Q: What does GGA-PBEsol give for the band of the antisymmetric C-H stretch of CH3 bonded to N (mixed with the antisymmetric C-H stretch of CH3 bonded to Si; the lower in wavenumber of 2 such; one mode per cell) at the reacting site before the step O-H* + O-SiMe2(NMe2)* → (O)2SiMe2* + HNMe2 (earlier: SiMe2(NMe2)2 binds at O-H and loses NMe2 as HNMe2) on amorphous SiO2 with 4.1 OH/nm² (1.5 nm² surface cell) (remark: not checked against measurements; one small patch, and a learned potential made the glass)?
A: The infrared intensity per cell for polarization perpendicular to the surface is 0.9 km/mol.

Q: What does r²SCAN+rVV10 give for the band of the bend of OH bonded to Ge (the lower in wavenumber of 2 such; one mode per cell) at the reacting site after the step O-H* + HfCl4 → O-HfCl3* + HCl on Ge(100)-(2×1) with coadsorbed OH and H (one pair per dimer, all OH along one edge of the dimer row) (1.3 nm² surface cell) (remark: not checked against measurements; this method's intensities are noisy on Si and Ge, and weak ones by twofold or more; the product may have lower forms)?
A: The infrared intensity per cell for polarization perpendicular to the surface is 12 km/mol.

Task: estimate the rev-vdW-DF2 result for the band of the wag of SiH2 bonded to two Si (one mode per cell) at the reacting site after the step Si2H6(g) → Si2H5* + H* (at two bonded surface atoms (bare Si and bare Si)) on Si(110) covered with hydrogen except at the reacting site (1.3 nm² surface cell) (remark: not checked against measurements; the product may have lower forms).
Answer: infrared intensity per cell for polarization perpendicular to the surface 61 km/mol

Task: estimate the GGA-PBEsol result for the band of the C-O stretch of CO bonded to Mo (the higher in wavenumber of 2 such; one mode per cell) at the reacting site after the step Mo(CO)6 → Mo(CO)5* + CO on β-Si3N4(0001) with 6.0 NH2 and 6.0 NH per nm² (1.5 nm² cell) (remark: not checked against measurements; the product may have lower forms).
Answer: infrared intensity per cell for polarization perpendicular to the surface 110 km/mol

Q: What does rev-vdW-DF2 give for the band of the symmetric Si-Cl stretch of Cl bonded to Si (mixed with the Si-Si stretch of SiH bonded to two Cl and Si; one mode per cell) at the reacting site after the step SiH2Cl2(g) → SiHCl2* + H* (at the two atoms of one dimer (bare Si and bare Si)) on clean Si0.75Ge0.25(001)-2×1 (2.4 nm² surface cell) (remark: not checked against measurements; the product may have lower forms)?
A: The infrared intensity per cell for polarization perpendicular to the surface is 20 km/mol.

Task: estimate the r²SCAN+rVV10 result for the band of the antisymmetric N-H stretch of weakly hydrogen-bonded NH2 bonded to Ga (the higher in wavenumber of 2 such; 3 modes per cell) on GaN(0001) covered by 3/4 ML NH2 + 1/4 ML NH3 at Ga atop sites (1.0 nm² surface cell) (remark: not checked against measurements; the slab has an unscreened polarization field).
Answer: infrared intensity per cell for polarization perpendicular to the surface 0.3 km/mol

Task: estimate the rev-vdW-DF2 result for the band of the O-H stretch of hydrogen-bonded OH bonded to two Al and Hf (2 modes per cell) at the reacting site after the step O-H* + HfI4 → O-HfI3* + HI on hydroxylated α-Al2O3(0001), with 15.3 bridging OH per nm² (1.4 nm² cell) (remark: not checked against measurements; the product may have lower forms).
Answer: infrared intensity per cell for polarization perpendicular to the surface 15 km/mol

Task: estimate the GGA-PBEsol result for the band of the scissor of NH2 bonded to Al and Hf (mixed with the scissor of NH2 bonded to Al; one mode per cell) at the reacting site after the step N-H* + HfCl4 → N-HfCl3* + HCl on AlN(10-10) with all Al on-top sites singly occupied by NH2 and all N on-top sites by H (0.9 nm² surface cell) (remark: not checked against measurements; the product may have lower forms).
Answer: infrared intensity per cell for polarization perpendicular to the surface 4.8 km/mol